DFT results

Within ωB97M-V//ωB97X-D3(BJ), the dissociative attachment process e + MoCl$_{5}$(NCO) → Cl + MoCl$_{4}$(NCO)⁻ in the gas phase (remark: not checked against measurements; far from the other functionals) is found to have a thermodynamic threshold (T = 0 K) of -3.35 eV.

F substituting for C in 4H-silicon carbide in P6$_{3}$mc (4H polytype, hexagonal (h) C site, neutral, 1 unpaired electron, F relaxed off the site, averaged over directions) was studied in PBEsol (partly with r2SCAN force constants) + T-matrix and Boltzmann transport (remark: the same calculation in r2SCAN missed its lab check; leaves out scattering by the defect's spin or reorientation; may not be converged in the phonon mesh; from a small supercell, whose images affect the defect strongly; rough, as an atom is too loosely held to be harmonic), where its phononic thermal conductivity at 300 K with 1 × 10¹⁷ defects per cubic centimeter equals 420 W/m-K, its 300 K lattice thermal conductivity at a defect density of 1E18 cm-3 equals 388 W/m-K, its lattice thermal conductivity at 300 K for a defect concentration of 1 × 10¹⁹ cm⁻³ equals 279 W/m-K and its 300 K lattice thermal conductivity at a defect density of 1E20 cm-3 equals 129 W/m-K.

Within r2SCAN+rVV10, Hf$_{0.5}$Zr$_{0.5}$O$_{2}$ + 9.38 at.% Ti (cation basis), orthorhombic Pbca, antipolar (stress-free, one quasi-random Zr15Hf14Ti3O64 cell) is found to have an effective coordination number (ECN) of O of 3.4 and a mean bond distance of O to its bonded neighbours of 2.125 angstrom.

BHCl2 adsorbed on Mo(321) was studied in RPBE//rev-vdW-DF2 (remark: the same calculation in rev-vdW-DF2 missed its lab check; some starts fell apart, so it may be short-lived), where its energy of adsorption (negative = exothermic) equals -1.42 eV and its formation energy referenced to gas-phase HCl, BH$_{3}$ and H$_{2}$ equals -3.03 eV.

Within r2SCAN, an O atom (bonded to 3 Ga; to 3 Ga and 1 Zn without the defect; 3.30 Å from the defect) at an O vacancy holding two H (charge 0; as two H on metals; the missing O was bonded to 1 In, 1 Ga and 1 Zn; nearest metals Zn at 2.6 Å, In at 2.6 Å, Ga at 2.7 Å, Zn at 2.9 Å and Zn at 3.2 Å) in low-density a-InGaZnO$_{4}$ (ρ = 5.53 g/cm³) (remark: such values missed their lab check; a learned potential made the glass) is found to have a NQCC C_Q for ¹⁷O of 4.43 MHz and an EFG asymmetry parameter η of 0.13.

Within PBEsol ΔSCF on HSE06 geometries, an N atom (bonded to 2 Si at 1.64 to 1.65 Å with an angle of 137°; 3.0 Å from the defect's centre; 3.7 Å into the amorphous Si3N4 from the interface at the N face (000-1) of Al0.25Ga0.75N) at an N vacancy (charge -1; 1.8 Å into the amorphous Si3N4 from the interface at the N face (000-1) of Al0.25Ga0.75N) in a stack of slab of Al$_{0.25}$Ga$_{0.75}$N with Si$_{3}$N$_{4}$-covered polar faces (remark: atoms' shifts narrowly missed their lab check; one small model of the interface; includes this model's interface dipole) is found to have an E$_{B}$(N 1s) − ⟨E$_{B}$⟩(N 1s inside defect-free Al$_{0.25}$Ga$_{0.75}$N) of -2.07 eV, an initial-state contribution to the N 1s core-level shift relative to the mean line position inside defect-free Al$_{0.25}$Ga$_{0.75}$N of -2.50 eV and a N 1s final-state shift vs. the average peak position in the interior of the pristine Al$_{0.25}$Ga$_{0.75}$N of 0.43 eV.

Within ωB97X-D3(BJ), the transition state of the gas-phase ligand exchange Ir(MeCp)(cod) + Al(CH3)3 → Ir(CH3)(cod) + Al(MeCp)(CH3)2 (singlet path; cod: 1,5-cyclooctadiene) is found to have a magnitude of the imaginary vibrational frequency of 61 cm-1, a length of the extra iridium-aluminum bond connecting the two reaction partners of 2.37 angstrom, a MBO of the extra Ir–Al bond between the two reactants of 0.65 and a net charge of the first reactant fragment from Hirshfeld population analysis of 0.08 e.

Within r2SCAN-D4/SMD//B3LYP-D4 with 12 explicit outer waters, C$_{3}$H$_{4}$N$_{2}$ binding to [Au(H$_{2}$O)$_{4}$]³⁺ in water (giving [Au(C$_{3}$H$_{4}$N$_{2}$)(H$_{2}$O)$_{3}$]³⁺ + H$_{2}$O) (ligand, in any protonation state: pyrazole) (remark: the same calculation in ωB97M-V/SMD missed its lab check; the method's mean absolute error on like measurements is 1.9 log units) is found to have a lg K for complex formation at 25 °C of 9.3.